First-principles data

compound	case	functional	remark	mean static electronic polarizability ⟨α⟩ [Å^3]
gaseous SnFCl2	name: dichlorofluorotin	ωB97M-V without VV10//ωB97X-D3(BJ)	not checked against measurements	10.2
gaseous SbCl2(NMe2)	name: dichloro(dimethylamido)antimony	ωB97M-V without VV10//ωB97X-D3(BJ)	not checked against measurements	15.3
gaseous CrO2Br	name: bromodioxochromium	ωB97M-V without VV10//ωB97X-D3(BJ)	not checked against measurements	8.85
gaseous Mg(EtCp)	name: (ethylcyclopentadienyl)magnesium	ωB97M-V without VV10//ωB97X-D3(BJ)	not checked against measurements	18.5
gaseous Si(vinyl)	name: vinylsilicon	ωB97M-V without VV10//ωB97X-D3(BJ)	not checked against measurements	9.91
gaseous SnCl3(NEtMe)	name: trichloro(ethylmethylamido)tin	ωB97M-V without VV10//ωB97X-D3(BJ)	not checked against measurements	18.6
gaseous AlMe(iPr)	name: isopropyl(methyl)aluminium	ωB97M-V without VV10//ωB97X-D3(BJ)	not checked against measurements	14.3
gaseous AlCl3(NH3)	name: amminetrichloroaluminium	ωB97M-V without VV10//ωB97X-D3(BJ)	not checked against measurements	11.2
gaseous BCl2(NHMe)	name: dichloro(methylamino)borane	ωB97M-V without VV10//ωB97X-D3(BJ)	not checked against measurements	9.51
gaseous Rh(OAc)3	name: tris(acetato)rhodium	ωB97M-V without VV10//ωB97X-D3(BJ)	not checked against measurements	19.0
gaseous BBr3(SMe2)	name: tribromo(dimethyl sulfide)boron	ωB97M-V without VV10//ωB97X-D3(BJ)	not checked against measurements	18.6
gaseous CoMe(CO)	name: carbonyl(methyl)cobalt	ωB97M-V without VV10//ωB97X-D3(BJ)	not checked against measurements	8.88
gaseous GaCl(NH3)	name: amminechlorogallium	ωB97M-V without VV10//ωB97X-D3(BJ)	not checked against measurements	9.74
gaseous AlCl2(NMe2)	name: dichloro(dimethylamido)aluminium	ωB97M-V without VV10//ωB97X-D3(BJ)	not checked against measurements	12.6
gaseous GeMe2(OH)2	name: dihydroxydimethylgermane	ωB97M-V without VV10//ωB97X-D3(BJ)	not checked against measurements	9.51
gaseous AlMe2(nBu)	name: butyldimethylaluminium	ωB97M-V without VV10//ωB97X-D3(BJ)	not checked against measurements	15.2